Computed values

## NbIr2 [C2/m]
r2SCAN meta-GGA results
average of the 12 shortest interatomic distances from the Nb site: 2.795 Å